First-principles data

the gas-phase insertion Ru(CH3)Cp(CO)2 + SiF2 → Ru(SiF2CH3)Cp(CO)2 was studied in ωB97X-D3(BJ), where its partial charge on the product's ruthenium atom (Hirshfeld scheme) equals 0.25 e and its partial charge on the product's silicon atom (Hirshfeld scheme) equals 0.32 e.
cyclo[CCHCH(O)CHCH]* + O* → cyclo[CCCHCH(O)CH]* + OH* on Ir(100) was studied in optB88-vdW//rev-vdW-DF2 (remark: the same calculation in rev-vdW-DF2 missed its lab check), where its reaction barrier referenced to the separately adsorbed reactants equals 1.25 eV.
A Ti atom (in Cl3Ti; bonded to 3 Cl, and to 2 O of the surface) of the adsorbed product of the step O-H* + TiCl4 → O-TiCl3* + HCl on hydroxyl-covered monoclinic ZrO2(-111) with a bridging OH density of 4.5 × 10¹⁴ cm⁻² (coverage 0.75 per nm²) was studied in r2SCAN on r2SCAN+rVV10 geometries (remark: the product may have lower forms), where its ground-state Bader charge of Ti equals 2.11 e.
an α-PbO2-type TiO2 supercell of 16 formula units with 1 Ti replaced by Mg and another 1 by W (lowest arrangement found, stress-free, space group P1) was studied in HSE06 on r2SCAN+rVV10 geometries (remark: not checked against measurements; the α-PbO2-type cell's phonons weren't tested), where its theoretical bandgap equals 4.2 eV.